DFT results

formula; symmetry; system; theory; remark; result; measured
PbCa₃Te₄; Pm3̄m; -; DFT-PBEsol; -; CBM effective mass 0.13 m_0; -
CdGeN₂; R3m; -; DFT-PBEsol; without LO-TO splitting; top zone-centre optical mode 814 cm^-1; -
fluorite CdF₂; Fm3̄m; at 9 GPa; WC; -; calculated E_gap 3.10 eV; CdF2 (cubic fluorite, Fm-3m) at ambient pressure: band gap 8.0 eV
GaAlAs2; P-4m2; on the lattice of GaAlP2; DFT-PBEsol; doubtful; εs 12.0; -
D019 CdMg₃; -; -; DFT-PBEsol; -; calculated E_gap 0.00 eV; -
CsCl-type AlCo; -; +2.25% uniaxial strain along [110], other dimensions held; DFT (r2SCAN); -; frequency of the lowest Γ-point optical mode (negative values denote imaginary frequencies) 318.5 cm^-1; -
Heusler ZrCu2Al; Fm-3m; -; AM05; -; E_f -0.37 eV per atom; -
TaMoC₂; R3m; -; DFT-PBE; -; "mean density of states in a window of roughly ±0.2 eV centred on EF 0.630 states/eV per atom; mean Fermi velocity ⟨vF⟩ 3.697 10⁵ m/s"; -